Simulation summary

compound & space group & theory & heat of formation [eV atom⁻¹] \\
\hline
YNbSe$_{4}$ & I4$_{1}$/a & PBEsol & -0.99 \\